According to EAM (force field), TiW (Pm$\bar{3}$m) has an energy of mixing from W and Ti in the Im-3m structure of 256.5 meV/atom.
At the PBEsol level, Ti$_{3}$W (Fm$\bar{3}$m) (remark: doubtful: the cell and its end members may not have kept one structure) shows an energy of mixing from W and Ti in the Im-3m structure of -28.09 meV/atom.